Computed values

crystal	case	theory	remark	infrared band strength per cell for out-of-plane polarisation [km/mol]
OH/H-terminated Si(100)-(2×1) (one of each per dimer, all OH on the same side of the dimer row)	band of the symmetric Si-C stretch of CH3 bonded to Si (mixed with the symmetric Si-O stretch of O bonded to two Si; rock of CH3 bonded to Si; one mode per cell) at the reacting site after the step O-H* + SiMe3(NMe2) → O-SiMe3* + HNMe2, 1.2 nm² cell	rev-vdW-DF2	not checked against measurements; the product may have lower forms	1.3
α-cristobalite SiO2(101) with 4.9 single silanols per nm²	band of the bend of OH bonded to Si (mixed with the motion of the slab's own bonds; Si-O stretch of OH bonded to Si; the higher in wavenumber of 2 such; 5 modes per cell) at the reacting site before the step O-H* + Si(nPr)(OMe)3 → O-Si(nPr)(OMe)2* + MeOH, 1.6 nm² cell	PBEsol	not checked against measurements	97